Simulation summary

the cleavage of adsorbed (CH3)2NNH2 to adsorbed CH3N(CH2)NH2 plus adsorbed H on Mo(110) precovered to 1.1 PhMe per nm² (1.75 nm² cell) was studied in rev-vdW-DF2, where its C-H bond length in the transition state (breaking bond) equals 1.42 Å, its magnitude of the imaginary frequency at the transition state in the rigid-slab approximation equals 1077 cm-1, its q_ads(TS), net Bader charge equals -0.34 e and its zero-point energy correction to the forward activation energy equals -0.16 eV. the Langmuir–Hinshelwood step Rh(CH2CHCH2)(CO)2* + O* → Rh(CH2CHCH)(CO)2* + OH* on the (111) surface of Rh precovered with 7.9 O per nm² (1.01 nm² cell) was studied in rev-vdW-DF2 (remark: the layer rearranges into a higher form than its reference, and a lower one may exist; the search may have missed a lower arrangement of the layer), where its C-H bond length in the transition state (breaking bond) equals 1.34 Å, its H···O distance in the TS geometry (bond making) equals 1.26 Å, its magnitude of the imaginary frequency at the transition state in the rigid-slab approximation equals 1300 cm-1, its q_ads(TS), net Bader charge equals -0.35 e and its zero-point energy correction to the forward activation energy equals -0.16 eV. Within rev-vdW-DF2, the reaction Ni(CH2CHCH2)(Cp)* → Ni(CH2CHCH)(Cp)* + H* on Al/Ni-terminated NiAl(110) precovered with 5.3 CH3 per nm² (0.94 nm² cell) is found to have a C-H bond length in the transition state (breaking bond) of 1.68 Å, a magnitude of the imaginary frequency at the transition state in the rigid-slab approximation of 658 cm-1, a q_ads(TS), net Bader charge of -0.30 e and a zero-point energy correction to the forward activation energy of -0.20 eV. CHCHCHCHCCHCH(ads) → CHCHCCHCCHCH(ads) + H(ads) on Al/Cu-terminated η2-CuAl(001) in the b < c < a axis setting was studied in rev-vdW-DF2, where its C-H bond length in the transition state (breaking bond) equals 1.60 Å, its magnitude of the imaginary frequency at the transition state in the rigid-slab approximation equals 895 cm-1, its q_ads(TS), net Bader charge equals -3.23 e and its zero-point energy correction to the forward activation energy equals -0.20 eV. the reaction ScCp2* → Sc(cyclo[CCHCHCHCH])(Cp)* + H* on Sc/Si-terminated ScSi(010) (axes c < a < b) was studied in rev-vdW-DF2, where its C-H bond length in the transition state (breaking bond) equals 1.66 Å, its magnitude of the imaginary frequency at the transition state in the rigid-slab approximation equals 1042 cm-1, its q_ads(TS), net Bader charge equals -0.94 e and its zero-point energy correction to the forward activation energy equals -0.17 eV. Within rev-vdW-DF2, the reaction CH3NC(CH3)NC* → CH2NC(CH3)NC* + H* on Co(0001) is found to have a C-H bond length in the transition state (breaking bond) of 1.54 Å, a magnitude of the imaginary frequency at the transition state in the rigid-slab approximation of 953 cm-1, a q_ads(TS), net Bader charge of -0.84 e and a zero-point energy correction to the forward activation energy of -0.16 eV. the surface reaction CH3O* → HCHO* + H* over θ-CuAl2(101) (Al/Cu termination) was studied in rev-vdW-DF2, where its C-H bond length in the transition state (breaking bond) equals 1.88 Å, its magnitude of the imaginary frequency at the transition state in the rigid-slab approximation equals 605 cm-1, its q_ads(TS), net Bader charge equals -1.13 e and its zero-point energy correction to the forward activation energy equals -0.17 eV. the reaction Pt(CH2CHCH2)2* → Pt(CH2CHCH2)(CH2CHCH)* + H* on Si-terminated PtSi(011) (axes b < a < c) precovered with 2.5 H per nm² (1.58 nm² cell) was studied in rev-vdW-DF2 (remark: the barrier may be too low, as DFT didn't follow the whole path), where its C-H bond length in the transition state (breaking bond) equals 1.73 Å, its magnitude of the imaginary frequency at the transition state in the rigid-slab approximation equals 284 cm-1, its q_ads(TS), net Bader charge equals -1.44 e and its zero-point energy correction to the forward activation energy equals -0.16 eV. Within rev-vdW-DF2, CH2C(O)CHC(O)O* + O* → CHC(O)CHC(O)O* + OH* on Pt(111) is found to have a C-H bond length in the transition state (breaking bond) of 1.46 Å, a H···O distance in the TS geometry (bond making) of 1.16 Å, a magnitude of the imaginary frequency at the transition state in the rigid-slab approximation of 1162 cm-1, a q_ads(TS), net Bader charge of -1.18 e and a zero-point energy correction to the forward activation energy of -0.18 eV. CH4* → CH3* + H* on Cl-precovered, Si-terminated NbSi2(10-12) (3.9 Cl/nm²) (1.53 nm² cell) was studied in rev-vdW-DF2, where its C-H bond length in the transition state (breaking bond) equals 1.65 Å, its magnitude of the imaginary frequency at the transition state in the rigid-slab approximation equals 749 cm-1, its q_ads(TS), net Bader charge equals -0.57 e and its zero-point energy correction to the forward activation energy equals -0.11 eV. Within rev-vdW-DF2, the reaction CH2CHCHCH* → CHCHCHCH* + H* on Al-terminated Ni2Al3(10-11) is found to have a C-H bond length in the transition state (breaking bond) of 1.91 Å, a magnitude of the imaginary frequency at the transition state in the rigid-slab approximation of 596 cm-1, a q_ads(TS), net Bader charge of -2.30 e and a zero-point energy correction to the forward activation energy of -0.15 eV. the reaction NiCp(NO)* → Ni(cyclo[CCHCHCHCH])(NO)* + H* on Ni-terminated δ-Ni2Si(100) (axes b < a < c) precovered with 13.4 Si per nm² (1.05 nm² cell) was studied in rev-vdW-DF2 (remark: the surface itself rearranges), where its C-H bond length in the transition state (breaking bond) equals 1.71 Å, its magnitude of the imaginary frequency at the transition state in the rigid-slab approximation equals 701 cm-1, its q_ads(TS), net Bader charge equals -3.03 e and its zero-point energy correction to the forward activation energy equals -0.20 eV.